Compound, Case, Theory, Remark, Isotropic hyperfine coupling constant of ¹⁷⁷Hf [MHz], Dipolar ¹⁷⁷Hf hyperfine coupling constant T (A∥ = a_iso + 2T) [MHz]
m-hafnium(IV) oxide, "Cu replacing Hf, charge +1, spin 1, about C1 symmetry, nucleus: Hf with 7 O at 2.03 to 2.32 Å, 2.32 Å from the atom with the most spin", PBEsol on HSE06 geometries, "hardly checked against measurements for such a metal; a lower, rearranged state exists; the ground state is unsure; the isotropic part lacks core polarization", -11.7, 0.29